First-principles data

With r2SCAN+SOC, we obtain for a neutral Ga-on-In antisite (site 1 of 2) in In4GaAl3Sb8 (R3m) (32-atom cell, from the pure elements) (remark: doubtful: it includes the strain energy of another functional's geometry) a defect formation energy of 0.04 eV.